DFT results

Within DFT (r2SCAN), Al0.39Hf0.32Zr0.29O1.805 glass (remark: a learned potential made the glass) is found to have a dielectric constant κ (static) of 16.254.